{"compound": "monoclinic Sr5CaS6", "space_group": "#12", "method": "r2SCAN and r2SCAN+rVV10", "electronic permittivity": 4.35, "ionic permittivity": 6.13, "refractive index": 2.09, "birefringence": 0.000, "reflectance below the gap": 0.124, "electronic polarisability [Å³ per formula unit]": 40.0}
{"compound": "C12H12N10O10S2Zn", "space_group": "P-1", "method": "HSE06", "electronic permittivity": 2.58, "refractive index": 1.61, "birefringence": 0.147, "reflectance below the gap": 0.054, "electronic polarisability [Å³ per formula unit]": 41.2}